Simulation summary

We ran HSE06@PBE on the (11-20) facet of rhombohedral germanium(II) selenide (3.9 Å film) and found that its computed band gap is 1.49 eV. As measured, bulk GeSe (orthorhombic, Pnma) has a band gap of 1.16 eV. When the (001) facet of osbornite (titanium(III) nitride) (8.4 Å film) is calculated with LDA, the density of states within about 0.2 eV of the Fermi level is 0.500 states/eV per atom. We ran PBE+U on the (010) facet of ordered Hf0.5Ti0.5O2 (P2_12_12, orthorhombic) (5.1 Å film) (remark: doubtful: it includes the strain energy of another functional's geometry) and found that its surface energy is 1.20 J/m². We ran RPBE on a (0001) film of Ir2Ni (about 13 Å thick ({111} on the underlying cubic axes), with Rh for the outermost Ir) and found that its work function is 4.99 eV.